First-principles data

| Compound | Symmetry | Theory | E_f [eV atom⁻¹] |
|---|---|---|---|
| B2 TiAu | Pm-3m | r2SCAN | -0.39 |